crystal, symmetry, functional, remark, result
Hf2N2S, P63/mmc, PET-MAD-S 1.6 (machine-learned potential), -, "softest optical mode frequency at q = 0 (negative if unstable) 42.16 cm⁻¹; κ_l,avg (300 K) 12.98 W m⁻¹ K⁻¹; phonon thermal conductivity perpendicular to the c-axis at room temperature 16.37 W m⁻¹ K⁻¹; c-axis κ_lat at room temperature 6.211 W m⁻¹ K⁻¹; average lattice thermal conductivity of the isotopically pure crystal at room temperature 13.11 W m⁻¹ K⁻¹"
InAl4P3As2, Imm2, SevenNet-l3i5 (machine-learned potential), without LO-TO splitting, top zone-centre optical mode 417 cm⁻¹